BaLu2F8 (barium lutetium fluoride) in C2/m, monoclinic | PBEsol | mean relative phonon linewidth at 300 K (BTE, PBEsol): 3.9 % | PBEsol lattice thermal conductivity along the least conductive direction at 300 K: 2.38 W/m-K | PBEsol lattice thermal conductivity anisotropy κ_max/κ_min at 300 K: 1.3 | largest eigenvalue of the κl tensor at 300 K (Peierls–Boltzmann equation, DFT-PBEsol): 3.14 W/m-K | Λ50 (PBEsol phonon BTE, 300 K): 12.3 nm | directionally averaged isotopically pure lattice thermal conductivity κ_lat at 300 K from the Boltzmann transport equation with the PBEsol functional: 2.67 W/m-K